Calculated properties

Formula	Space group	Method	ΔE_f [eV/atom]	lab value
hexagonal Tl3BSe3	P63/m	HSE06 hybrid DFT	-0.35	-
triclinic Sc2Si2O7	P-1	r2SCAN+rVV10	-3.42	-
monoclinic MgZr4N6	C2	HSE06 hybrid DFT	-1.57	-
hexagonal GeO2	P-62c	HSE06 hybrid DFT	-1.65	GeO2 (phase not stated): formation enthalpy -580 kJ/mol (298 K)
orthorhombic Y4Pt4O13	Imm2	r2SCAN meta-GGA	-2.22	-
tetragonal Y6Bi2O6Te	I4/mmm	r2SCAN meta-GGA	-3.05	-
orthorhombic RbBiO2	Pbcn	r2SCAN+rVV10	-1.46	-
orthorhombic NbGe2	Fddd	r2SCAN meta-GGA	-0.29	NbGe2 (P6222): formation enthalpy -20.8 kcal/mol (298 K)
monoclinic Po2Te	C2/m	r2SCAN meta-GGA	-0.01	-
orthorhombic Ni3Sc12N12H2	Immm	r2SCAN meta-GGA	-1.77	-
Mn5FeBi6	R-3	r2SCAN meta-GGA	0.03	-
trigonal TiV2C3	P-3m1	r2SCAN meta-GGA	-0.69	-